DFT results

* aqueous SiF₃-OSiH₃ + H₂PO₄⁻ reaction (Si–O cleavage, SiO₂ cluster model), 3 further explicit waters, etchant at 1 mol/L, associative path: LC-ωPBE-D3(BJ)/SMD//B3LYP-D4 (remark: this method missed its lab check) Gibbs energy of the reactant complex relative to the separated reactants (25 °C) 24.4 kJ/mol, Gibbs energy of the first intermediate relative to the separated reactants (adduct, 25 °C) -20.5 kJ/mol, Gibbs energy of the second transition state relative to the separated reactants (Si-O forms, 25 °C) -2.5 kJ/mol, Gibbs energy of the second intermediate relative to the separated reactants (adduct, 25 °C) -22.3 kJ/mol, Gibbs energy of the third transition state relative to the separated reactants (2 H transfers, 25 °C) -3.7 kJ/mol, Gibbs energy of the third intermediate relative to the separated reactants (adduct, 25 °C) -2.0 kJ/mol
* Al₂Y (Fd3̄m, cubic), antisite Al on the Y sublattice (Al_Y): RPBE + dilute-defect thermodynamics (remark: not checked against measurements) effective (Arrhenius) formation energy at 300 °C (stoichiometric crystal) 1.61 eV, effective (Arrhenius) formation energy at 300 °C (0.2 at.% excess Al) 0.00 eV, effective (Arrhenius) formation energy at 300 °C (0.2 at.% excess Y) 3.35 eV
* gas-phase negative ion formation via e⁻ + SnF₂ → SnF + F⁻: ωB97M-V//ωB97X-D3(BJ) (remark: not checked against measurements) thermochemical threshold energy at 0 K 1.88 eV
* 3C-SiC (F-43m), W on C's site, charge +4, W relaxed off the site, like an interstitial beside a vacancy, no free-carrier scattering, 1e20 defects/cm³, 300 K, relaxation-time approximation: PBEsol (partly with r²SCAN force constants) + T-matrix and Boltzmann transport (remark: the same calculation in r2SCAN missed its lab check on dopants that give free carriers; the defect's scattering is probably a little low; may not be converged in the phonon mesh) phonon frequency (below which 50% of the heat is carried) 1.8 THz, phonon mean free path (below which 50% of the heat is carried) 890 nm
* In-Ga-Zn oxide (amorphous, 3:1:2 metal atomic ratio), O atom (bonded to 3 In and 1 Zn; 2.59 Å from the defect) at an O vacancy holding one H (charge +1; as H on metal; the missing O was bonded to 3 In; nearest metals In at 2.0 Å, In at 2.3 Å, In at 2.5 Å, Zn at 3.6 Å and In at 3.7 Å): HSE06 on r²SCAN geometries (remark: such values missed their lab check; a learned potential made the glass) quadrupole coupling C_Q of ¹⁷O -2.49 MHz
* gas-phase dissociative ionization e⁻ + BMe2(OAc) → BMe(OAc) + CH3⁺ + 2 e⁻: B2GP-PLYP-D3(BJ)//ωB97X-D3(BJ) (remark: not checked against measurements) thermochemical threshold energy at 0 K 13.20 eV
* gaseous InH2(tBu), name: (tert-butyl)dihydridoindium: binary-encounter-Bethe (BEB) theory on Hartree-Fock orbitals with an ωB97M-V threshold (remark: not checked against measurements) peak total electron-impact ionization cross section 15.7 Å², electron energy at the peak of the ionization cross section 74 eV
* (101) face of alpha-cristobalite SiO₂ carrying 4.9 hydroxyls per square nanometre as single silanols, surface O atom (bonded to H and Si, and to Ge of the adsorbate; donating an H bond to O; level with the adsorbate-free surface's top heavy atom) beside intact adsorbed GeCl2, coverage 0.61 per nm²: HSE06 ΔSCF on r²SCAN+rVV10 geometries (remark: its lab check passed, but had no case like this) core-level O 1s binding energy (from the vacuum level of the adsorbate-free surface, calibrated to one measured line) 539.27 eV, core-level O 1s binding-energy shift (relative to the substrate's own line) 1.32 eV
* extra Sb atom on the surface of free-standing pentagonal monolayer PdSe₂: r²SCAN+rVV10 (remark: not checked against measurements) formation energy when neutral (from solid Sb) 0.89 eV
* SiOCN glass (H atomic fraction 11%, model stoichiometry Si₄₀O₄₀N₁₈C₁₀H₁₄), one Ar atom: r²SCAN+rVV10 (remark: not checked against measurements; the glass is a bond-switching model) solution energy at the lowest site (from the free gas, negative if bound, median over 5 cells) -0.28 eV, solution energy at the lowest site with zero-point energy (from the free gas, negative if bound, median over 5 cells) -0.27 eV
* (112̄0) 180° domain wall in wurtzite ZnO, the armchair inversion boundary, at -2% biaxial strain across the polar axis: r²SCAN+rVV10 (remark: not checked against measurements) wall energy 244.5 mJ/m², barrier for the whole wall to move one step 176.3 mJ/m², field that removes the barrier for the whole wall to move at 0 K 21 MV/cm, change in polarization across the wall 188.6 μC/cm²
* the gas-phase dissociative electron attachment e⁻ + GeMe3(OCH2CF3) → GeMe2(OCH2CF3)⁻ + CH3: B2GP-PLYP-D3(BJ)//ωB97X-D3(BJ) (remark: not checked against measurements) thermochemical threshold energy at 0 K 1.49 eV